Calculations on a (10-10) slab of AlMn2O6 (about 8 Å thick (on the ordered crystal's own axes), with Zn for the outermost Mn) with DFT (PBEsol) yield an average nearest-neighbor distance of 1.836 Å, a separation of the outermost nuclei along the surface normal of 6.960 Å and a substituent–host nearest-neighbor distance in the film of 1.879 Å. With PBE0@PBE, we obtain for O replacing F in LiNbF6 (lithium hexafluoroniobate) (space group R-3, rhombohedral) (4.17% O) (remark: doubtful) a calculated widest band gap in the vicinity of the Fermi level of 4.312 eV. With r²SCAN+D3(BJ), we obtain for As replacing Te (site 4 of 6) in BiSc2SbTe6 (space group P1, triclinic) (1 in 18) an a-axis lattice constant of 4.236 Å, a b-axis lattice constant of 4.237 Å, a cell length c of 20.74 Å, an average bond length at the dopant site (3 nearest neighbors) of 2.663 Å and a change in average atomic volume of -0.540 %. With DFT (r2SCAN), we obtain for Au replacing Pd in InPd2Pt (space group P4/mmm, tetragonal) (25% Au) a cell length c of 4.077 Å, an average bond length at the dopant site (12 nearest neighbors) of 2.855 Å and a change in average atomic volume of 2.027 %. With DFT (r2SCAN), we obtain for Fe replacing Cr in hollandite-type Cr4KO8 (25% Fe) an a-axis lattice constant of 9.681 Å and a cell length c of 2.932 Å. With PET-OMat-S (machine-learned potential), we obtain for the (001) facet of Pt8Te (space group I4/mmm, tetragonal) (7.9 Å film) a surface energy of 1.4 J/m^2. Calculations on Fe replacing Pt (site 3 of 3) in Pt5V4Nb (space group P4/mmm, tetragonal) (20% Fe) with optB88-vdW yield an electronic density of states near the Fermi level (within about 0.4 eV) of 0.960 states/eV per atom. Calculations on K4AsP3H4 (space group P1) with DFT (r2SCAN) (remark: doubtful) yield a directionally averaged hole effective mass (harmonic mean) of 1.847 m_0.